Computed values

Formula	System	Method	Remark	Share of the named motion in the band [%]
α-cristobalite SiO2(101) with 4.9 single silanols per nm²	band of the rock of CH3 bonded to C (2 modes per cell) at the reacting site after the step O-H* + Ru(EtCp)(dmpd) → O-Ru(EtCp)* + Hdmpd (dmpd = 2,4-dimethylpentadienyl), 1.6 nm² cell	r²SCAN+rVV10	the product may have lower forms	40
hydroxylated monoclinic HfO₂(1̄11) slab carrying 2.3 bridging and 2.3 terminal OH groups per square nanometer	band of the bend of OH bonded to two Hf (mixed with the skeletal bend at OH bonded to two Hf; symmetric Hf-O stretch of OH bonded to two Hf; the 5th highest in wavenumber of 5 such; 2 modes per cell) at the reacting site before the step O-H* + O-HfCl3* → (O)2HfCl2* + HCl (earlier: HfCl4 binds at O-H and loses Cl as HCl), simulation cell of 1.3 nm²	r²SCAN+rVV10	less sure, as it couples to atoms that were held	41
otherwise H-terminated Si(110)	band of the bend of SiH bonded to Si (one mode per cell) at the reacting site after the step Si2H5* → SiH* + SiH4(g) (at two bonded surface atoms (Si-Si2H5 and Si-H)), simulation cell of 1.3 nm²	r²SCAN+rVV10	the product may have lower forms	73
NH₂/NH-terminated β-Si₃N₄(0001) (6.0 NH₂ nm⁻², 6.0 NH nm⁻²)	band of the rock of NH2 bonded to Si (9 modes per cell), simulation cell of 1.5 nm²	r²SCAN+rVV10	-	77